First-principles data

Formula	Case	Theory	Remark	Maxwellian EII rate coefficient at kT_e = 2 eV [m³/s]	Maxwellian EII rate coefficient at kT_e = 3 eV [m³/s]	Maxwellian EII rate coefficient at kT_e = 5 eV [m³/s]	Maxwellian EII rate coefficient at kT_e = 10 eV [m³/s]
gaseous Ru(CO)4	name: tetracarbonylruthenium	binary-encounter-Bethe (BEB) theory on G0W0 levels//ωB97X-D3(BJ)	not checked against measurements	7.5e-16	4.6e-15	2.5e-14	1.2e-13
gaseous C2F5CH=CH2	name: 3,3,4,4,4-pentafluoro-1-butene	binary-encounter-Bethe (BEB) theory on G0W0 levels//ωB97X-D3(BJ)	not checked against measurements	7.3e-17	8.8e-16	8.2e-15	6e-14
gaseous Mn(SiH3)(CO)5	name: pentacarbonyl(silyl)manganese	binary-encounter-Bethe (BEB) theory on G0W0 levels//ωB97X-D3(BJ)	not checked against measurements	4.9e-16	3.7e-15	2.5e-14	1.4e-13
gaseous Hf(NH2)3(NMe2)	name: triamido(dimethylamido)hafnium	binary-encounter-Bethe (BEB) theory on G0W0 levels//ωB97X-D3(BJ)	not checked against measurements	9.8e-16	6.5e-15	3.6e-14	1.7e-13
gaseous SiMe3(Me-amd)	name: (N,N'-dimethylacetamidinato)trimethylsilane	binary-encounter-Bethe (BEB) theory on G0W0 levels//ωB97X-D3(BJ)	not checked against measurements	8.6e-16	6.4e-15	4e-14	2.1e-13
gaseous Cu(OAc)	name: (acetato)copper	binary-encounter-Bethe (BEB) theory on G0W0 levels//ωB97X-D3(BJ)	not checked against measurements	2.5e-16	2e-15	1.3e-14	7.2e-14
gaseous Ti(NMe2)3(O2CH)	name: tris(dimethylamido)(formato)titanium	binary-encounter-Bethe (BEB) theory on Hartree-Fock orbitals with an ωB97M-V threshold	not checked against measurements	8.5e-16	5.9e-15	3.6e-14	1.9e-13
gaseous [AlMe2Cl]2	name: chlorodimethylaluminium dimer	binary-encounter-Bethe (BEB) theory on G0W0 levels//ωB97X-D3(BJ)	not checked against measurements	4.9e-16	4.7e-15	3.3e-14	1.8e-13
gaseous C2H4	name: ethylene	binary-encounter-Bethe (BEB) theory on G0W0 levels//ωB97X-D3(BJ)	not checked against measurements	1e-16	9.4e-16	6.7e-15	3.7e-14